Computed values

2H-PbI2, (0001) in-plane biaxial strain of -3.6%
functional: SevenNet-l3i5+D3(BJ) (machine-learned potential)
energy relative to the unstrained cell: 8.853 meV/atom
mean in-plane stress, positive in tension: -0.991 GPa

TiGePTe2, sheet
functional: rev-vdW-DF2
lowest optical phonon at the zone centre (negative if imaginary): 40.80 cm⁻¹

cubic TiZrFeSrO6 (F-43m, No. 216)
functional: PET-OMat-S (machine-learned potential)
lowest optical phonon at the zone centre (negative if imaginary): -255.8 cm⁻¹

CsOs2O6 (Fd-3m), at 6 GPa
functional: DFT (PBEsol)
volume: 14 Å³ per atom

orthorhombic Zr2GeSiO8 (Cmm2, No. 35)
functional: PET-OMat-S (machine-learned potential)
volume: 11 Å³ per atom

CuPdNiIn (F-43m)
functional: PET-OMat-S (machine-learned potential)
lowest optical phonon at the zone centre (negative if imaginary): 126.2 cm⁻¹

B2 AlIr
functional: DFT (PBEsol)
mean Fermi velocity: 3.988 10⁵ m/s
elastic constant C44: 138.2 GPa

Cs2HfI6 (Fm-3m)
functional: DFT (PBEsol)
bulk modulus: 11 GPa

NbMoTiVSi4 (Pmm2), +2.4% biaxial strain in the (010) plane
functional: DFT (r2SCAN)
density of states within about 0.2 eV of the Fermi level: 0.544 states/eV per atom

monoclinic Sn4S2SeTe (C2/m, No. 12), (100) in-plane biaxial strain of +1%
functional: DFT (PBEsol)
volume: 26 Å³ per atom

monoclinic Cr3WO12 (Pm, No. 6), (001) in-plane biaxial strain of -1.5%
functional: rVV10
longest distance from W to its first shell of neighbours: 1.898 Å
strain normal to the (001) plane: 2.749 %

WTi2VO8 (Pmmm), -1.5% uniaxial strain along [100]
functional: DFT (PBE)
longest distance from O to its first shell of neighbours: 2.037 Å
mean transverse strain: 0.487 %

rhombohedral SnZnO3 (R3c, No. 161)
functional: DFT (PBE)
remark: doubtful
hole mass (harmonic mean over directions): 2.390 m_e

orthorhombic SrBaF4 (Imma, No. 74)
functional: DFT (PBE)
remark: doubtful
hole mass (harmonic mean over directions): 4.031 m_e

monoclinic SnIn3 (C2/m, No. 12)
functional: DFT (PBEsol)
lowest optical phonon at the zone centre (negative if imaginary): 17.89 cm⁻¹

trigonal Mo5W3N8 (P3m1, No. 156)
functional: DFT (r2SCAN)
lattice constant a: 2.850 Å
lattice constant c: 22.97 Å
density: 11.75 g/cm³
mean distance to the nearest neighbour: 2.154 Å
shortest distance from N to its first shell of neighbours: 2.125 Å
longest distance from N to its first shell of neighbours: 2.260 Å